| Compound | Space group | Theory | Lattice parameter a [Å] | Unit cell dimension b [Å] | c lattice constant [Å] | Density ρ [g/cm³] | ⟨d_NN⟩ [Å] |
|---|---|---|---|---|---|---|---|
| Ag5CdSn2 | Pmm2 | GGA-PBEsol | 4.743 | 6.081 | 5.207 | 9.831 | 2.925 |